At the PBEsol level, a (11-20)-oriented surface of Au2MgPbSn2 [R3m, rhombohedral] (6.9 Å film) shows an electron work function of 4.1 eV.

According to PBEsol, a (0 0 1)-oriented surface of HfPtSi [Pnma, orthorhombic] (18.7 Å film) has an electron work function of 4.3 eV.

According to PBEsol, a (11-20)-oriented surface of Pb2Se3Sn [P-3m1, trigonal] (6.4 Å film) has an electron work function of 4.1 eV.

According to r²SCAN, a (1 0 0)-oriented surface of BCTi2 [P21/m, monoclinic] (4.4 Å film) has an electron work function of 3.2 eV.

At the PBEsol level, a (1 1 1)-oriented surface of Al3Zn [Pm-3m, cubic] (13.9 Å film) shows an electron work function of 4.1 eV.

According to PBEsol, a (1 1 0)-oriented surface of D03 Fe3Ga (8.0 Å film) has an electron work function of 4.8 eV.

According to PBE, the (100) surface of LiSc2Ga2 [P4/mbm] (6.9 Å film) has an electron work function of 3.4 eV.

At the PBE level, a (11-20) film of Ta2CS (about 8 Å thick (on the ordered crystal's own axes), with Si for the outermost C) shows an electron work function of 4.6 eV.

According to PBE, a (10-10)-oriented film of Pd (palladium) (about 14 Å thick, with Rh for the outermost Pd) has an electron work function of 5.1 eV.

At the PBE+D3(BJ) level, a sheet of HfTaTe4 [P2/m] (1 layer) shows an electron work function of 4.4 eV.

According to LDA, a (001)-oriented film of GdN (gadolinium mononitride) (about 12 Å thick, with Y for the outermost Gd) has an electron work function of 3.3 eV.

At the PBE level, a (1 1 0)-oriented surface of niobium iron antimonide half-Heusler (4.2 Å film) (remark: doubtful) shows an electron work function of 4.1 eV.